Compound & Case & Method & Remark & Molecular ΔE_ads (negative for binding) [eV] \\
\hline
bare TiN(100) & bis(N,N'-diisopropylacetamidinato)manganese adsorbed, 1.78 nm² cell & RPBE//r2SCAN+rVV10 & not checked against measurements & 1.92 \\
amorphous HfO2 with 6.7 OH per nm² & H2O adsorbed on a full inhibitor layer of iodoethane (bound by EtI → C2H5* + I*; 1.7 per nm²), 1.19 nm² cell & optB88-vdW//r2SCAN+rVV10 & r2SCAN+rVV10 missed its lab check on layers' densities and losses; one patch of a glass that a learned potential made & -0.71 \\
clean W(110) surface & bis(acetylacetonato)dioxomolybdenum adsorbed on a full inhibitor layer of (dimethylamino)trimethylsilane (bound by SiMe3(NMe2) → SiC5H14N* + ½ H2; 2.0 per nm²), A = 1.48 nm² per cell & rev-vdW-DF2//r2SCAN+rVV10 & not checked against measurements; the inhibitors move aside, over an unknown barrier & -2.08 \\
bare Ru(0001) & tricarbonyl(trimethylenemethane)ruthenium adsorbed on a full inhibitor layer of CF3C2H4SH (bound by CF3C2H4SH → C3H4SF3* + ½ H2; 5.7 per nm²), 1.57 nm² cell & r2SCAN+rVV10 & not checked against measurements & -0.31 \\
clean Cu(111) surface & bis(2,4-dimethylpentadienyl)ruthenium adsorbed on a full inhibitor layer of butanethiol (bound by BuSH → C4H9S* + ½ H2; 6.1 per nm²), A = 1.48 nm² per cell & optB88-vdW//r2SCAN+rVV10 & not checked against measurements & -0.61 \\
a-SiO2 (4.1 OH/nm²) & Mo(CO)6 adsorbed on a full inhibitor layer of octylphosphonic acid (bound by OctPO3H2 + OH* → PC8H18O3* + H2O; 4.1 per nm²), A = 1.45 nm² per cell & ωB97M-V//r2SCAN+rVV10 & not checked against measurements; one patch of a glass that a learned potential made; the slab has a lower form & -0.56 \\